Calculated properties

At the r2SCAN meta-GGA level, Y₂NiSn₄ (space group Amm2) shows a mean Bader charge on yttrium atoms of 1.61 e, a mean Bader charge on nickel atoms of -0.68 e and a mean Bader charge on tin atoms of -0.64 e.